Computed values

zinc-blende GaAs (No. 216), Cu_i defect, net charge +1 e by r2SCAN (remark: such values missed their lab check; one k-point can split like atoms by about 0.3 eV) → initial-state contribution to the As 3d XPS binding-energy shift from the pristine crystal, averaged over 4 atoms 2.5 Å from the defect centre 0.38 eV, initial-state contribution to the As 3d XPS binding-energy shift from the pristine crystal, averaged over 5 atoms 4.7 Å from the defect centre 0.21 eV